First-principles data

At the PBEsol level, ordered W0.5Mo0.5Ge (P-6m2) shows an elastic constant C13 of 196.0 GPa, an elastic constant C33 of 348.1 GPa, an elastic constant C44 of 194.3 GPa, a Poisson's ratio (Hill average) of 0.285, a longitudinal speed of sound in a polycrystal of 5.493 km/s and a transverse speed of sound in a polycrystal of 3.011 km/s. At the HSE06 level, HfSbTe (100) (Immm) (9.6 Å film) (remark: doubtful: it includes the strain energy of another functional's geometry) shows a surface energy of 1.08 J/m². At the r2SCAN level, ScZr2Ni2 (100) (P4/mbm) (14.5 Å film) shows a mean distance to the nearest neighbour of 2.598 Å, a distance between the film's outermost nuclei of 12.72 Å and a shortest distance between two atoms of 2.501 Å. According to r2SCAN+SOC, CdS (R3m) has a calculated widest gap near the Fermi level of 1.561 eV and a calculated gap between filled and empty levels of 1.561 eV. In experiments on CdS (greenockite, P63mc), the band gap is 2.4 eV. According to PET-OMat-S (machine-learned potential), ScHfGe4 (010) (Amm2) (5.7 Å film) (remark: doubtful: the cells may differ in a second way, such as a distortion that only some of them made, so their differences needn't come from the stated change) has a surface energy of 1.48 J/m². According to vdW-DF-cx, a (001) film of NiSi (about 8 Å thick, with Ti for the outermost Ni) has a work function of 4.42 eV. According to SevenNet-l3i5 (machine-learned potential), Se at the S position (SeS) (4-fold site) in Pd3S8 (R-3) (1 in 24) has a substitution energy of 0.01 eV. According to PBEsol, K at the Sr position (KSr) (8-fold site) in Sr3Sc2O6 (I4/mmm) (1 in 9) (remark: doubtful) has a net spin moment of the cell of 0.250 μB and a largest spin moment on one atom of 0.021 μB. At the r2SCAN level, Cr2PdTe6 (P-31m) shows a net magnetic moment of 0.59 μB per atom. At the LDA+U level, CaCoF5 (C2/c) (remark: not the ground state) shows a largest spin moment on one atom of 3.193 μB. At the r2SCAN level, NbWMo2 (Fm-3m) shows a density of states within about 0.4 eV of the Fermi level of 0.462 states/eV per atom. According to WC, Cs2CaH4 (I4/mmm) has a calculated widest gap near the Fermi level of 2.903 eV and a calculated gap between filled and empty levels of 2.903 eV. At the r2SCAN+rVV10 level, SnZnO2 (010) (Pm) (15.3 Å film) shows an electron affinity of 3.28 eV. According to evGW0@r2SCAN, strontium hafnium oxide (R-3) has a calculated widest gap near the Fermi level of 6.342 eV and a calculated gap between filled and empty levels of 6.342 eV. In the lab, SrHfO3 (cubic perovskite, Pm-3m) shows a band gap of 6.1 eV. According to OFR2, vanadium at the Zr position in ordered Hf0.5Zr0.5Ir3 (P4/mmm) (1 in 4) (remark: doubtful: it includes the strain energy of another functional's geometry) has a substitution energy of 1.09 eV. At the HSEsol level, BaPdS2 (110) (Cmcm) (17.0 Å film) shows a calculated band gap of 1.52 eV. According to PBEsol, Si10C9Br (Cm) (far pair) (remark: doubtful: the reference from which the result counts may be unsound) has an interaction energy of the pair (negative for attraction) of -0.273 eV. At the DD-r2SCANH level, a neutral missing Sr atom (VSr) (site 1 of 2) in Sr3Ti2SnO9 (P-3m1) (30-atom cell) (remark: doubtful: a hybrid seldom loses a moment, so this one has probably kept a false state from its start) shows a calculated widest gap near the Fermi level of 2.794 eV, a calculated gap between filled and empty levels of 0.000 eV, a net spin moment of the cell of 0.000 μB and a largest spin moment on one atom of 0.315 μB. At the SCAN+rVV10 level, Hf at the Sc position (HfSc) (site 3 of 3) in scandium sesquiselenide (R-3) (1 in 16) shows a largest spin moment on one atom of 0.154 μB. At the LDA level, cesium fluoborate (Pnma) (remark: doubtful: it includes the strain energy of another functional's geometry) shows a formation energy of -3.22 eV per atom. In the lab, it shows a formation enthalpy of -1887.8 kJ/mol (298 K). At the PET-OMat-S (machine-learned potential) level, CsRbK2Pt2Te4 (C2) shows a bulk modulus of 21 GPa. At the PBEsol level, a neutral native In interstitial (In_i) in Ba3In4Ge2 (C2/m) (27-atom cell, from the pure elements) shows a formation energy of 0.96 eV. According to HISS+SOC, VIr2Al8 (001) (Immm) (11.1 Å film) has a density of states within about 0.2 eV of the Fermi level of 0.262 states/eV per atom. According to TM, Sc2Rh3Ga (P-3m1) (remark: doubtful: it includes the strain energy of another functional's geometry) has a formation energy of -0.96 eV per atom. According to LDA, Sn5Pb3S2Se2Te4 (I4mm) (remark: doubtful: it includes the strain energy of another functional's geometry) has a formation energy of -0.42 eV per atom. At the PBEsol level, TaMo2N3 (P-31m) shows a density of states within about 0.4 eV of the Fermi level of 0.429 states/eV per atom, a shear modulus (Hill average) of 219.6 GPa, a Young's modulus (Hill average) of 549.8 GPa, an elastic constant C11 of 573.9 GPa, an elastic constant C12 of 254.5 GPa and an elastic constant C13 of 217.2 GPa. At the HSE06 level, SnSi8C (11-20) (R3m) (3.8 Å film) shows an electron affinity of 4.27 eV. According to r2SCAN, a neutral missing As atom (VAs) (site 3 of 3) in In4Ga2As3Sb3 (Pm) (24-atom cell) has a density of states within about 0.4 eV of the Fermi level of 0.151 states/eV per atom. At the PBEsol level, Al3VO6 (Cm) shows a formation energy of -2.86 eV per atom. At the HSE06 level, the (001) surface of monoclinic Y2O3 (C2/m) (14.0 Å film) shows an electron affinity of 1.28 eV. Experimentally, Y2O3 (Ia-3) has an electron affinity of 1.84 eV. According to SOGGA, Nb8Au (100) (I4/mmm) (19.3 Å film) (remark: doubtful: it includes the strain energy of another functional's geometry) has a surface energy of 3.19 J/m². At the LDA level, a 2D sheet of HfZrS3Se (C2/m) (1 layer) shows a mean electron effective mass of 0.36 electron masses.